DFT results

wurtzite GaN (space group P63mc), F on N's site, charge +1, spin 1/2, about Cs symmetry, nucleus: Ga with 3 N at 1.90 to 1.91 Å and 1 F at 2.07 Å, 3.44 Å from the atom with the most spin, mean of 2 alike
functional: HSE06
remark: this charge is never the stable one
⁶⁹Ga quadrupolar coupling constant C_Q: 75.6 MHz
quadrupolar asymmetry parameter η_Q: 0.05
N↑ − N↓ in the atom's Voronoi cell: 0.037 electrons
atomic s spin population ρ_s (PAW sphere): 0.003 electrons
p-orbital spin population in the atom's PAW sphere: 0.013 electrons
integrated d spin density inside the atomic PAW sphere: 0.002 electrons

β-Ga2O3 (space group C2/m), zinc substituting for gallium, charge +1, spin 1, on the Ga site with 4 O at a mean 1.84 Å, about Cs symmetry, nucleus: Ga with 4 O at 1.82 to 1.87 Å, 3.23 Å from the atom with the most spin
functional: PBEsol on HSE06 geometries
⁶⁹Ga quadrupolar coupling constant C_Q: -21.7 MHz
N↑ − N↓ in the atom's Voronoi cell: -0.003 electrons